Calculated properties

We ran DFT (PBEsol) on a CuInP2S6-type monolayer of AgSbP2S6 (in a form with no polar shift, on its own relaxed lattice) (remark: not checked against measurements) and found that its E − E$_{polar}$ is 1.29 meV per 10-atom cell.